First-principles data

formula; symmetry; theory; result
Pd₂ZrGa; Fm3̄m, No. 225; r2SCAN; "nearest-neighbour bond length d(Pd–Ga) 2.78 angstrom; nearest-neighbour bond length d(Pd–Zr) 2.78 angstrom"
NaSrFeH6; F-43m; r2SCAN; "nearest-neighbour bond length d(Fe–H) 1.59 angstrom; nearest-neighbour bond length d(Na–H) 2.60 angstrom; nearest-neighbour bond length d(Sr–H) 2.60 angstrom"
CmIBr₂; C2/m, No. 12; r²SCAN+rVV10; "minimum Cm–Br interatomic distance 2.86 angstrom; minimum Cm–I interatomic distance 3.08 angstrom"
BaMg3Pt; Pm-3m; r2SCAN; "nearest-neighbour bond length d(Mg–Pt) 2.58 angstrom; nearest-neighbour bond length d(Ba–Mg) 3.64 angstrom"